With r²SCAN, we obtain for tetragonal PrNdSb (I4/mmm) an ωp,mid/ωp,max (principal values) of 1, an α_sol (flat surface) of 52 %, a light transmittance τv of a layer of thickness 10 nm under daylight illumination of 33 %, a negative of the ratio of the real to the imaginary part of the permittivity at 633 nm of 0.00, an optical reflectivity at a wavelength of 633 nm of 41 % and a polarization contrast in reflectance at 633 nm of 5 points.
Calculations on Dy5Ru2Bi (I4/mcm) with r²SCAN yield an ωp,mid/ωp,max (principal values) of 1, an α_sol (flat surface) of 44 %, a light transmittance τv of a layer of thickness 10 nm under daylight illumination of 23 %, a negative of the ratio of the real to the imaginary part of the permittivity at 633 nm of 0.00, an optical reflectivity at a wavelength of 633 nm of 54 % and a polarization contrast in reflectance at 633 nm of 6 points.
Calculations on ZnAl5 (P-3m1) with r²SCAN yield an ωp,mid/ωp,max (principal values) of 1, an α_sol (flat surface) of 10 %, a light transmittance τv of a layer of thickness 10 nm under daylight illumination of 8 %, a negative of the ratio of the real to the imaginary part of the permittivity at 633 nm of 1.75, an optical reflectivity at a wavelength of 633 nm of 88 % and a polarization contrast in reflectance at 633 nm of 1 points.
Calculations on tetragonal Co5Si2B (I4/mcm) with r²SCAN yield an ωp,mid/ωp,max (principal values) of 0.55, an α_sol (flat surface) of 47 %, a light transmittance τv of a layer of thickness 10 nm under daylight illumination of 25 %, a negative of the ratio of the real to the imaginary part of the permittivity at 633 nm of 0.00, an optical reflectivity at a wavelength of 633 nm of 50 % and a polarization contrast in reflectance at 633 nm of 5 points.
With r2SCAN+rVV10, we obtain for GaSn2Bi (R3m) (remark: only rough, in a semimetal) an ωp,mid/ωp,max (principal values) of 1.
Calculations on 211 MAX phase Ti2AlC with r²SCAN yield an ωp,mid/ωp,max (principal values) of 1, an α_sol (flat surface) of 49 %, a light transmittance τv of a layer of thickness 200 nm under daylight illumination of 0.00 %, a negative of the ratio of the real to the imaginary part of the permittivity at 555 nm of 0.00, an optical reflectivity at a wavelength of 555 nm of 44 % and a polarization contrast in reflectance at 555 nm of 5 points.
Calculations on monoclinic Pd2GaTe (P2_1/c) with r²SCAN yield an ωp,mid/ωp,max (principal values) of 0.78, an α_sol (flat surface) of 44 %, a light transmittance τv of a layer of thickness 10 nm under daylight illumination of 25 %, a negative of the ratio of the real to the imaginary part of the permittivity at 633 nm of 0.00, an optical reflectivity at a wavelength of 633 nm of 51 % and a polarization contrast in reflectance at 633 nm of 9 points.
Calculations on hexagonal Zr5BSb3 (P6_3/mcm) with r²SCAN yield an ωp,mid/ωp,max (principal values) of 0.81, an α_sol (flat surface) of 45 %, a light transmittance τv of a layer of thickness 200 nm under daylight illumination of 0.00 %, a negative of the ratio of the real to the imaginary part of the permittivity at 555 nm of 0.00, an optical reflectivity at a wavelength of 555 nm of 51 % and a polarization contrast in reflectance at 555 nm of 8 points.
With r²SCAN, we obtain for monoclinic Sc2Ti2N3 (C2/m) an ωp,mid/ωp,max (principal values) of 0.86, an α_sol (flat surface) of 50 %, a light transmittance τv of a layer of thickness 10 nm under daylight illumination of 31 %, a negative of the ratio of the real to the imaginary part of the permittivity at 633 nm of 0.00, an optical reflectivity at a wavelength of 633 nm of 44 % and a polarization contrast in reflectance at 633 nm of 6 points.
With r²SCAN, we obtain for monoclinic Ni2Co3O8 (C2/m) (remark: only rough, in a semimetal) an ωp,mid/ωp,max (principal values) of 0.70.
With r²SCAN, we obtain for TaNb2Au (Cmmm) an ωp,mid/ωp,max (principal values) of 0.95, an α_sol (flat surface) of 34 %, a light transmittance τv of a layer of thickness 10 nm under daylight illumination of 21 %, a negative of the ratio of the real to the imaginary part of the permittivity at 633 nm of 0.43, an optical reflectivity at a wavelength of 633 nm of 65 % and a polarization contrast in reflectance at 633 nm of 4 points.
With r2SCAN+rVV10, we obtain for monoclinic Cu2TeSe2 (C2/m) an ωp,mid/ωp,max (principal values) of 0.82, an α_sol (flat surface) of 47 %, a light transmittance τv of a layer of thickness 200 nm under daylight illumination of 0.00 %, a negative of the ratio of the real to the imaginary part of the permittivity at 555 nm of 0.45, an optical reflectivity at a wavelength of 555 nm of 55 % and a polarization contrast in reflectance at 555 nm of 52 points.
With r²SCAN, we obtain for hexagonal Zr9Re4P (P6_3/mmc) an ωp,mid/ωp,max (principal values) of 0.70, an α_sol (flat surface) of 43 %, a light transmittance τv of a layer of thickness 10 nm under daylight illumination of 18 %, a negative of the ratio of the real to the imaginary part of the permittivity at 633 nm of 0.00, an optical reflectivity at a wavelength of 633 nm of 54 % and a polarization contrast in reflectance at 633 nm of 4 points.
With r²SCAN, we obtain for bcc molybdenum an ωp,mid/ωp,max (principal values) of 1, an α_sol (flat surface) of 34 %, a light transmittance τv of a layer of thickness 200 nm under daylight illumination of 0.00 %, a negative of the ratio of the real to the imaginary part of the permittivity at 555 nm of 0.00, an optical reflectivity at a wavelength of 555 nm of 59 % and a polarization contrast in reflectance at 555 nm of 0 points.
With r²SCAN, we obtain for cubic Zr3Zn3N (Fd-3m) an ωp,mid/ωp,max (principal values) of 1, an α_sol (flat surface) of 46 %, a light transmittance τv of a layer of thickness 10 nm under daylight illumination of 30 %, a negative of the ratio of the real to the imaginary part of the permittivity at 633 nm of 0.01, an optical reflectivity at a wavelength of 633 nm of 52 % and a polarization contrast in reflectance at 633 nm of 0 points.
With r²SCAN, we obtain for orthorhombic Y3Pd2Si3 (Cmcm) an ωp,mid/ωp,max (principal values) of 0.94, an α_sol (flat surface) of 51 %, a light transmittance τv of a layer of thickness 10 nm under daylight illumination of 31 %, a negative of the ratio of the real to the imaginary part of the permittivity at 633 nm of 0.00, an optical reflectivity at a wavelength of 633 nm of 47 % and a polarization contrast in reflectance at 633 nm of 4 points.